Hf3Te2 in I4/mmm, Rh substituting for Hf (10-fold site), 1 in 15 by LDA+U+SOC => density of states N(E) averaged over approximately EF ± 0.4 eV 0.645 states/eV per atom
blue gold (In2Au), Hf-on-In substitution (Hf_{In}), 6.25% Hf by HSE06 hybrid DFT => density of states N(E) averaged over approximately EF ± 0.4 eV 0.327 states/eV per atom
AgPd in #187, neutral Ag-on-Pd antisite defect (Ag_{Pd}), 36-atom cell by TM => density of states N(E) averaged over approximately EF ± 0.4 eV 0.484 states/eV per atom
Mo10Nb5Zr in #74, middle pair by r2SCAN meta-GGA => density of states N(E) averaged over approximately EF ± 0.4 eV 0.613 states/eV per atom, energy change ΔE on forming the pair from isolated defects 0.003 eV
Al8NiZr2 in #123, neutral Zr interstitial (Zr_{i}), 44-atom cell by r2SCAN meta-GGA => density of states N(E) averaged over approximately EF ± 0.4 eV 0.360 states/eV per atom
La2Co2Si in R-3m, neutral La vacancy, 35-atom cell by HSE06 hybrid DFT => density of states N(E) averaged over approximately EF ± 0.4 eV 0.760 states/eV per atom
Ni9Ge2As in #123, Bi-on-Ge substitution (Bi_{Ge}), 1 in 8 by r2SCAN+SOC (remark: doubtful: the average over energy may be far from the value at the Fermi level itself, and can even change the other way) => density of states N(E) averaged over approximately EF ± 0.4 eV 0.667 states/eV per atom
Y4C2Te in #11, neutral Y vacancy (V_{Y}) (14-fold site), 28-atom cell by HSE06 hybrid DFT => density of states N(E) averaged over approximately EF ± 0.4 eV 0.341 states/eV per atom
SrMg11Ni in P-1, neutral N interstitial, 26-atom cell by HSE06 hybrid DFT => density of states N(E) averaged over approximately EF ± 0.4 eV 0.407 states/eV per atom
Ni2Ti4P3 in #38, neutral Ti vacancy (V_{Ti}) (site 2 of 3), 36-atom cell by DFT (PBEsol) => density of states N(E) averaged over approximately EF ± 0.4 eV 0.648 states/eV per atom
Sc2AsO in #166, Ga-on-As substitution (Ga_{As}), 1 in 7 by DFT (PBEsol) => density of states N(E) averaged over approximately EF ± 0.4 eV 0.470 states/eV per atom
Bi2Pd4Sr3Sb2 in #164, neutral Pd vacancy (V_{Pd}) (8-fold site), 44-atom cell by MS-PBEl => density of states N(E) averaged over approximately EF ± 0.4 eV 0.397 states/eV per atom
Sn2PtTi6 in #189, Cd-on-Sn substitution (Cd_{Sn}), 1 in 6 by rMS-RPBEl => density of states N(E) averaged over approximately EF ± 0.4 eV 1.064 states/eV per atom
Pt3VTiSi5 in #156, Ag-on-Pt substitution (Ag_{Pt}) (site 3 of 3), 1 in 9 by r2SCAN meta-GGA => density of states N(E) averaged over approximately EF ± 0.4 eV 0.533 states/eV per atom, spin polarization near the Fermi level 16.22 %, highest spin moment of any atom 1.699 Bohr magnetons
Sc3Y3SiSe3S2 in #1 by DFT-LDA => density of states N(E) averaged over approximately EF ± 0.4 eV 0.441 states/eV per atom
Bi3CoMn2S6 in #12 by HISS => density of states N(E) averaged over approximately EF ± 0.4 eV 0.260 states/eV per atom, spin polarization near the Fermi level 51.91 %, highest spin moment of any atom 4.227 Bohr magnetons